Q: What does r2SCAN give for an additional gold atom in the amorphous Pd80Si20 matrix (relaxed from the largest voids, site-averaged) (remark: not checked against measurements; a learned potential made the glass)?
A: The solution energy relative to bulk Au is 0.78 eV.